DFT results

At the HSE06 level, the (100) surface of Sr2ZrTiO6 (space group I4/m) (8.4 Å film) shows a calculated Eg of 4.5 eV.

At the HSE12 level, the (010) surface of Ga2PAs (space group P2_1/m) (slab thickness = 5.9 Å) shows a VBM depth below vacuum of 5.4 eV.

At the PET-OMat-S+D3(BJ) (machine-learned potential) level, La8Te11S (space group C2) shows a G_VRH of 14.37 GPa, a Hill-averaged Young's modulus of 37.00 GPa, a highest zone-center phonon frequency of the computed cell of 205.8 cm-1, a ΔE_mix vs. Fddd La2Te3 and Fddd La2S3 of 7.074 meV atom⁻¹, a Hill-averaged Poisson ratio of 0.288 and a polycrystalline P-wave velocity of 2.968 km s⁻¹.

According to PBEsol, a neutral Ru-on-Pt antisite in Ru3Pt2 (space group I4/mmm) (25-atom cell, Pt-rich) has a defect formation energy of 0.0 eV.

According to r2SCAN, substitutional Cu on the Ni site in Ru5Ni (space group R32) (1 out of 4) has a substitution energy of 0.5 eV.

According to HSE06+D3, LaBiO2IBr (space group Imm2) has a mean interatomic distance between bromine and its 17 nearest neighbouring atoms of 3.797 angstrom.

According to HISS, a (0001) surface slab of Rh2Ni3 (around 10 Å thick, {111} surface in the parent cubic setting, substitutional Cu on the outermost Ni sites) has a near-Fermi-level density of states (DOS, window half-width ≈ 0.2 eV) of 0.321 states/eV per atom, a spin polarization near the Fermi level of -5.70 % and a largest local magnetic moment (spin contribution) of 1.304 μB.

At the LDA level, the (110) surface of In2PBi (space group I-42d) (4.5 Å film) shows a conduction band minimum below the vacuum level of 3.7 eV.

At the HSE06 level, Cs2GeCl5Br (space group I4mm) shows a unit-cell parameter a of 7.537 angstrom, a lattice constant c of 10.48 angstrom, a D_calc of 3.323 g/cm³, a nearest-neighbor distance averaged over all atoms of 2.646 angstrom and a shortest nearest-neighbor distance of 2.297 angstrom.

According to BLYP, the (11-20) surface of CrTi2ZrN4 (space group R3m) (slab thickness = 7.6 Å) (remark: doubtful: it includes the strain energy of another functional's geometry) has a γ_surf of 2.1 J/m2.

According to PBEsol, a (11-20) surface slab of LiCeCu2P2 (ca. 8 Å thick, outermost cerium exchanged for yttrium) has an electron work function of 3.6 eV.

At the PBEsol level, the (100) surface of SrLaNiO4 (space group I4mm) (slab thickness = 9.5 Å) shows a near-Fermi-level density of states (DOS, window half-width ≈ 0.2 eV) of 0.267 states/eV per atom and a largest local magnetic moment (spin contribution) of 0.980 μB.

According to N12, substitutional Ga on the Sn site in SnTiO3 (space group P-1) (1 out of 6) has a total spin magnetic moment of the cell of 0.905 μB and a largest local magnetic moment (spin contribution) of 0.284 μB.

At the PBEsol+U level, Bi2O2Te (space group I4/mmm) shows a near-Fermi-level density of states (DOS, window half-width ≈ 0.4 eV) of 0.074 states/eV per atom.

According to HISS, the (010) surface of Zr2Ta2MoC5 (space group Imm2) (slab thickness = 9.0 Å) has an electron work function of 3.4 eV.

According to HSE06, a neutral Pd-on-In antisite defect in PdCu2In (space group P4/mmm) (32-atom supercell) has a near-Fermi-level density of states (DOS, window half-width ≈ 0.4 eV) of 0.268 states/eV per atom.